{"compound": "amorphous In-Ga-Zn-O (In:Ga:Zn = 5:1:3)", "system": "In atom (bonded to 5 O at 2.09 to 2.23 Å), undefected host, quenched structure no. 6", "method": "LAK on r2SCAN geometries", "remark": "such values missed their lab check, which had only other elements; a learned potential made the glass", "¹¹⁵In quadrupolar coupling constant C_Q [MHz]": 230}
{"compound": "amorphous In-Ga-Zn-O (In:Ga:Zn = 2:3:1)", "system": "In atom (bonded to 6 O at 2.04 to 2.63 Å), undefected host, quenched structure no. 4", "method": "r2SCAN with semicore states", "remark": "such values missed their lab check, which had only other elements; a learned potential made the glass", "¹¹⁵In quadrupolar coupling constant C_Q [MHz]": -237}
{"compound": "In-Zn-O in the amorphous phase (In:Zn at. ratio 2:1)", "system": "In atom (bonded to 6 O; to 5 O without the defect; 3.46 Å from the defect) at an O vacancy (charge 0; the missing O was bonded to 1 In and 2 Zn; nearest metals Zn at 1.7 Å, In at 1.8 Å, Zn at 2.4 Å, In at 3.5 Å and In at 3.5 Å)", "method": "HSE06 on r2SCAN geometries", "remark": "such values missed their lab check, which had only other elements; a learned potential made the glass; includes a lasting rearrangement of the glass", "¹¹⁵In quadrupolar coupling constant C_Q [MHz]": -282}
{"compound": "In-Zn-O in the amorphous phase (In:Zn at. ratio 5:1)", "system": "In atom (bonded to 5 O at 2.07 to 2.15 Å) (the lower in coupling of 2 such), undefected host, quenched structure no. 4", "method": "r2SCAN with semicore states", "remark": "such values missed their lab check, which had only other elements; a learned potential made the glass", "¹¹⁵In quadrupolar coupling constant C_Q [MHz]": -103}
{"compound": "In-Ga-O in the amorphous phase (In:Ga at. ratio 1:1)", "system": "In atom (bonded to 6 O; 3.40 Å from the defect) at an O vacancy holding two H (charge +2; as one H on metal and a hydroxyl; the missing O was bonded to 3 Ga; nearest metals Ga at 1.9 Å, Ga at 2.0 Å, Ga at 2.4 Å, In at 3.3 Å and Ga at 3.3 Å)", "method": "r2SCAN meta-GGA", "remark": "such values missed their lab check, which had only other elements; a learned potential made the glass", "¹¹⁵In quadrupolar coupling constant C_Q [MHz]": 193, "electric field gradient asymmetry parameter": 0.42}
{"compound": "In-Zn-O in the amorphous phase (In:Zn at. ratio 1:2)", "system": "In atom (bonded to 5 O at 2.06 to 2.33 Å), undefected host, quenched structure no. 5", "method": "r2SCAN with semicore states", "remark": "such values missed their lab check, which had only other elements; a learned potential made the glass", "¹¹⁵In quadrupolar coupling constant C_Q [MHz]": -302}
{"compound": "In-Zn-O in the amorphous phase (In:Zn at. ratio 1:3)", "system": "In atom (bonded to 6 O; 3.85 Å from the defect) at an O vacancy holding one H (charge -1; as H on metal; the missing O was bonded to 1 In and 3 Zn; nearest metals Zn at 1.9 Å, Zn at 2.1 Å, Zn at 2.1 Å, In at 2.2 Å and Zn at 3.1 Å)", "method": "HSE06 on r2SCAN geometries", "remark": "such values missed their lab check, which had only other elements; a learned potential made the glass; it may ionize in a larger cell; metals trap two of the electrons, and in HSE06 such forms are almost never as stable as charge +1", "¹¹⁵In quadrupolar coupling constant C_Q [MHz]": -223}
{"compound": "amorphous In-Ga-Zn-O (In:Ga:Zn = 4:1:1)", "system": "In atom (bonded to 6 O; 3.97 Å from the defect) at interstitial H (charge +1; as a hydroxyl; nearest metals In at 2.6 Å, In at 2.7 Å, In at 2.7 Å, In at 3.0 Å and In at 3.1 Å)", "method": "r2SCAN meta-GGA", "remark": "such values missed their lab check, which had only other elements; a learned potential made the glass", "¹¹⁵In quadrupolar coupling constant C_Q [MHz]": 229, "electric field gradient asymmetry parameter": 0.41}
{"compound": "amorphous In-Ga-Zn oxide (In:Ga:Zn = 2:1:3)", "system": "In atom (bonded to 5 O and 1 H; to 6 O without the defect; 2.25 Å from the defect) at an O vacancy holding one H (charge +1; as H on metal; the missing O was bonded to 2 In and 2 Zn; nearest metals Zn at 2.0 Å, In at 2.3 Å, In at 2.3 Å, Zn at 3.0 Å and Zn at 3.1 Å)", "method": "HSE06 on r2SCAN geometries", "remark": "such values missed their lab check, which had only other elements; a learned potential made the glass", "¹¹⁵In quadrupolar coupling constant C_Q [MHz]": 274}
{"compound": "amorphous In-Ga-Zn-O (In:Ga:Zn = 1:4:1)", "system": "In atom (bonded to 5 O; to 6 O without the defect; 2.52 Å from the defect) at an O vacancy holding one H (charge -1; as H on metal; the missing O was bonded to 1 In and 3 Ga; nearest metals Ga at 1.8 Å, Ga at 2.0 Å, In at 2.5 Å, Ga at 2.5 Å and Ga at 3.1 Å)", "method": "HSE06 on r2SCAN geometries", "remark": "such values missed their lab check, which had only other elements; a learned potential made the glass; metals trap two of the electrons, and in HSE06 such forms are almost never as stable as charge +1", "¹¹⁵In quadrupolar coupling constant C_Q [MHz]": 208}
{"compound": "amorphous In-Ga-Zn-O (In:Ga:Zn = 1:3:6)", "system": "In atom (bonded to 4 O; 2.99 Å from the defect) at interstitial H (charge -1; as H on metal; nearest metals Ga at 1.6 Å, Ga at 2.0 Å, Ga at 2.9 Å, In at 3.0 Å and Zn at 3.3 Å)", "method": "HSE06 on r2SCAN geometries", "remark": "such values missed their lab check, which had only other elements; a learned potential made the glass; usually not the lowest form at this charge", "¹¹⁵In quadrupolar coupling constant C_Q [MHz]": -177}
{"compound": "amorphous In-Ga-Zn-O (In:Ga:Zn = 1:1:2)", "system": "In atom (bonded to 6 O; 3.93 Å from the defect) at an O vacancy with one H 2.1 Å away (charge -1; as H on metal; the missing O was bonded to 1 Ga and 3 Zn; the metals nearest to the vacant site are Ga at 1.5 Å, Zn at 1.7 Å, Zn at 1.8 Å, Zn at 2.0 Å and Zn at 3.3 Å)", "method": "LAK on r2SCAN geometries", "remark": "such values missed their lab check, which had only other elements; a learned potential made the glass; it may ionize in a larger cell; metals trap two of the electrons, and in HSE06 such forms are almost never as stable as charge +1", "¹¹⁵In quadrupolar coupling constant C_Q [MHz]": -228}
{"compound": "In-Ga-O in the amorphous phase (In:Ga at. ratio 2:1)", "system": "In atom (bonded to 5 O at 2.05 to 2.21 Å), undefected host, quenched structure no. 7", "method": "LAK on r2SCAN geometries", "remark": "such values missed their lab check, which had only other elements; a learned potential made the glass", "¹¹⁵In quadrupolar coupling constant C_Q [MHz]": 178}
{"compound": "amorphous In-Ga-Zn-O (In:Ga:Zn = 2:1:2)", "system": "In atom (bonded to 4 O; 3.35 Å from the defect) at interstitial H (charge -1; as a hydroxyl; nearest metals Zn at 2.5 Å, In at 2.7 Å, In at 2.8 Å, In at 3.0 Å and Zn at 3.1 Å)", "method": "r2SCAN meta-GGA", "remark": "such values missed their lab check, which had only other elements; a learned potential made the glass; metals trap two of the electrons, and in HSE06 such forms are almost never as stable as charge +1; includes a lasting rearrangement of the glass", "¹¹⁵In quadrupolar coupling constant C_Q [MHz]": 196, "electric field gradient asymmetry parameter": 0.41}
{"compound": "In-Zn-O in the amorphous phase (In:Zn at. ratio 1:1)", "system": "In atom (bonded to 6 O at 2.07 to 2.31 Å), undefected host, quenched structure no. 6", "method": "LAK on r2SCAN geometries", "remark": "such values missed their lab check, which had only other elements; a learned potential made the glass", "¹¹⁵In quadrupolar coupling constant C_Q [MHz]": -213}
{"compound": "amorphous In-Ga-Zn-O (In:Ga:Zn = 3:1:1)", "system": "In atom (bonded to 6 O; 3.42 Å from the defect) at an O vacancy (charge +2; the missing O was bonded to 1 In and 2 Ga; nearest metals Ga at 2.1 Å, Ga at 2.2 Å, In at 2.8 Å, In at 3.4 Å and In at 3.5 Å)", "method": "HSE06 on r2SCAN geometries", "remark": "such values missed their lab check, which had only other elements; a learned potential made the glass", "¹¹⁵In quadrupolar coupling constant C_Q [MHz]": -318}
{"compound": "In-Zn-O in the amorphous phase (In:Zn at. ratio 1:5)", "system": "In atom (bonded to 5 O at 2.06 to 2.43 Å), undefected host, quenched structure no. 4", "method": "LAK on r2SCAN geometries", "remark": "such values missed their lab check, which had only other elements; a learned potential made the glass; the sign means little, as η is near 1", "¹¹⁵In quadrupolar coupling constant C_Q [MHz]": 241}
{"compound": "In-Ga-O in the amorphous phase (In:Ga at. ratio 3:1)", "system": "In atom (bonded to 6 O at 2.14 to 2.27 Å), undefected host, quenched structure no. 5", "method": "r2SCAN with semicore states", "remark": "such values missed their lab check, which had only other elements; a learned potential made the glass", "¹¹⁵In quadrupolar coupling constant C_Q [MHz]": 151}
{"compound": "underdense amorphous InGaZnO4 of density 4.75 g/cm³", "system": "In atom (bonded to 5 O; 3.72 Å from the defect) at an O vacancy holding two H (charge 0; as two H on metals; the missing O was bonded to 2 In, 1 Ga and 1 Zn; nearest metals In at 2.0 Å, Ga at 2.3 Å, Zn at 2.6 Å, In at 2.6 Å and Zn at 3.5 Å)", "method": "HSE06 on r2SCAN geometries", "remark": "such values missed their lab check, which had only other elements; a learned potential made the glass; includes a lasting rearrangement of the glass; the sign means little, as η is near 1", "¹¹⁵In quadrupolar coupling constant C_Q [MHz]": -186}
{"compound": "amorphous In-Ga-Zn-O (In:Ga:Zn = 3:1:2)", "system": "In atom (bonded to 6 O; 3.87 Å from the defect) at an O vacancy holding one H (charge -1; as H on metal; the missing O was bonded to 1 In and 2 Zn; nearest metals Zn at 1.8 Å, In at 1.9 Å, Zn at 1.9 Å, In at 3.1 Å and Ga at 3.5 Å)", "method": "r2SCAN meta-GGA", "remark": "such values missed their lab check, which had only other elements; a learned potential made the glass; it may ionize in a larger cell; metals trap two of the electrons, and in HSE06 such forms are almost never as stable as charge +1", "¹¹⁵In quadrupolar coupling constant C_Q [MHz]": -109, "electric field gradient asymmetry parameter": 0.80}
{"compound": "amorphous In-Ga-Zn-O (In:Ga:Zn = 3:2:1)", "system": "In atom (bonded to 6 O at 2.10 to 2.43 Å), undefected host, quenched structure no. 6", "method": "LAK on r2SCAN geometries", "remark": "such values missed their lab check, which had only other elements; a learned potential made the glass; the sign means little, as η is near 1", "¹¹⁵In quadrupolar coupling constant C_Q [MHz]": 222}
{"compound": "amorphous In-Ga oxide (In:Ga = 1:2)", "system": "In atom (bonded to 5 O at 2.05 to 2.55 Å), defect-free, quenched sample 8", "method": "r2SCAN with semicore states", "remark": "such values missed their lab check, which had only other elements; a learned potential made the glass", "¹¹⁵In quadrupolar coupling constant C_Q [MHz]": -322}
{"compound": "amorphous In2O3", "system": "In atom (bonded to 5 O; 3.70 Å from the defect) at interstitial H (charge +1; as a hydroxyl; nearest metals In at 2.4 Å, In at 2.7 Å, In at 2.8 Å, In at 2.9 Å and In at 3.7 Å)", "method": "LAK on r2SCAN geometries", "remark": "such values missed their lab check, which had only other elements; a learned potential made the glass", "¹¹⁵In quadrupolar coupling constant C_Q [MHz]": -121}
{"compound": "amorphous In-Ga oxide (In:Ga = 1:5)", "system": "In atom (bonded to 5 O; 3.88 Å from the defect) at an O vacancy holding two H (charge 0; as two H on metals; the missing O was bonded to 3 Ga; nearest metals Ga at 2.0 Å, Ga at 2.1 Å, Ga at 2.5 Å, Ga at 3.4 Å and In at 3.5 Å)", "method": "r2SCAN meta-GGA", "remark": "such values missed their lab check, which had only other elements; a learned potential made the glass", "¹¹⁵In quadrupolar coupling constant C_Q [MHz]": -299, "electric field gradient asymmetry parameter": 0.71}
{"compound": "amorphous In-Ga-Zn-O (In:Ga:Zn = 1:3:2)", "system": "In atom (bonded to 5 O and 1 H; to 5 O without the defect; 1.89 Å from the defect) at interstitial H (charge -1; as H on metal; nearest metals In at 1.9 Å, Ga at 1.9 Å, Zn at 2.0 Å, Ga at 3.1 Å and Ga at 3.3 Å)", "method": "LAK on r2SCAN geometries", "remark": "such values missed their lab check, which had only other elements; a learned potential made the glass; usually not the lowest form at this charge", "¹¹⁵In quadrupolar coupling constant C_Q [MHz]": 152}
{"compound": "amorphous In-Ga-Zn-O (In:Ga:Zn = 5:1:6)", "system": "In atom (bonded to 6 O at 2.10 to 2.37 Å), undefected host, quenched structure no. 5", "method": "LAK on r2SCAN geometries", "remark": "such values missed their lab check, which had only other elements; a learned potential made the glass", "¹¹⁵In quadrupolar coupling constant C_Q [MHz]": -140}